compound, symmetry, theory, remark, formation enthalpy [eV/atom]
Rb2Cd2PAs, P3m1, DFT-PBEsol, -, -0.27
Pb3Cd2Se2Te3, R3m, DFT-PBEsol, -, -0.39
ScAu6Zn, Cm, AM05, doubtful: it includes the strain energy of another functional's geometry, -0.32
Li7 Pt2, P-31m, DFT-PBEsol, -, -0.25